- Mo3SnS7Te (P3m1, No. 156), +1% uniaxial strain along [1-100]: HSE06+D3(BJ) density of states within about 0.4 eV of the Fermi level 0.057 states/eV per atom, energy relative to the unstrained cell 1.148 meV/atom, uniaxial stress, positive in tension 1.995 GPa